Simulation summary

r²SCAN+rVV10 run on Sc4Si3 (space group I-43d, #220) finished: enthalpy of formation = -0.79 eV atom⁻¹
r2SCAN meta-GGA run on Hf3PtSb7 (space group Pnma, #62) finished: atomic volume = 23.2 Å³ per atom
G₀W₀@r²SCAN (with r²SCAN's spin-orbit coupling added) run on Zn2AlSbSe2 (space group C222, #21) finished: minimum vertical band gap from one-shot GW with spin-orbit coupling = 1.73 eV, computed G0W0+SOC direct–fundamental gap difference = 0.00 eV
HSE06 hybrid DFT run on ilmenite NaSbO3 (space group R-3) finished: computed direct band gap = 4.86 eV [expt.: band gap 3.6 eV (ilmenite)]
r2SCAN meta-GGA run on CsMn6Ge2 (space group P4/mmm) (remark: the magnetic order is undecided) finished: net spin moment = 0.00 μ_B/atom
r2SCAN meta-GGA run on Ti2PSe2 (space group P-3m1, #164) finished: enthalpy of formation = -1.29 eV atom⁻¹
r2SCAN meta-GGA run on calcium fluorosilicate (space group P6_3/m, #176) finished: ρ = 2.91 g/cm^3, cohesive energy Ec = 5.26 eV atom⁻¹ [expt.: CaSiF6 (phase not stated): density 2.66 g/cm³ (291 K)]
HSE06 (on a learned potential's structures, which DFT didn't relax again where its forces were small, with any size correction from that potential's own relaxations, and in HSE06's lattice) run on AgZnF3 (space group Pnma), ion: F, by: vacancy, directions: 3 finished: activation energy for fluorine migration in all three dimensions by the vacancy mechanism, calculated with HSE06 = 0.28 eV
r2SCAN meta-GGA run on Ti4In2N (space group I4_1/amd, #141) finished: ρ = 6.48 g/cm^3, E_hull (compound itself excluded from the hull) = 17 meV atom⁻¹, cohesive energy Ec = 4.82 eV atom⁻¹, electronic DOS g(EF) = 0.36 per eV per atom
HSE06 hybrid DFT run on Ag2HgSiSe4 (space group Pmn21) finished: computed band gap = 1.03 eV
r2SCAN meta-GGA run on LaNi3Ge3 (space group P4/nmm, #129) finished: net spin moment = 0.00 μ_B/atom
r2SCAN meta-GGA run on MgAlIO6 (space group P4_2nm, #102) finished: shear modulus = 116 GPa, elastic modulus = 287 GPa